{"formula": "Cs2PuBr4Cl2", "sg": "C2/m", "xc": "r2SCAN+rVV10", "distance to the next valence band of its spin [eV]": 0.04}
{"formula": "FeNi14P", "sg": "P4/mmm", "xc": "DFT (r2SCAN)", "nearest neighbours (Ni–P) [Å]": 2.43, "nearest neighbours (Ni–Ni) [Å]": 2.45, "nearest neighbours (Fe–Ni) [Å]": 2.46}
{"formula": "Hf2VPd", "sg": "P4/mmm", "xc": "DFT (r2SCAN)", "resistivity times mean free path along worst axis [×10⁻¹⁶ Ω m²]": 23.1}
{"formula": "K2CuMgCl5", "sg": "Cmc21", "xc": "r2SCAN+rVV10", "hole mass (along a) [m_e]": 1.7, "hole mass (along c) [m_e]": 9.1}